Computed values

Q: What does BLYP give for a PdAu3Cu2In3(10-10) slab in P-62m (6.6 Å thick)?
A: The computed band gap Eg is 0.00 eV.